DFT-r2SCAN gives Ag2 Cr3 Hf4 O24 Si3 (space group P1) a computed minimum direct band gap of 0.80 eV.
r2SCAN+rVV10 gives phosphorus trifluoride (PF3) (space group Cm) (no spin) a computed minimum direct band gap of 6.36 eV.
DFT-HSE06 gives Dy1 F4 Na1 (space group P3) (remark: 4f levels left out) a computed minimum direct band gap of 9.72 eV.
As measured, Y2W3O12 (Pbcn) has a density of 4.4 g/cm³. r2SCAN0 gives yttrium tungstate (Y2W3O12) (space group Pba2) a computed minimum direct band gap of 6.97 eV, a theoretical density of 5.42 g/cm^3 and a signed distance to the hull of all other phases (positive above) of 20 meV per atom.
DFT-r2SCAN predicts that Al4 Ba1 O8 Pb1 (space group Pm) has a computed minimum direct band gap of 4.63 eV.
DFT-HSE06 predicts that Ba1 Br1 K2 Se3 Y1 (space group P21/m) has a computed minimum direct band gap of 2.83 eV.
Measurements on GaAs (F-43m) find a band gap of 1.43 eV (bulk). DFT-HSE06 gives wurtzite GaAs (space group P63mc) a computed minimum direct band gap of 1.44 eV.
Experiment gives TeO3 (R-3c) a density of 5.08 g/cm³ (288 to 298 K). DFT-HSE06 gives β-tellurium trioxide a computed minimum direct band gap of 3.01 eV, a theoretical density of 6.32 g/cm^3 and a signed distance to the hull of all other phases (positive above) of -15 meV per atom.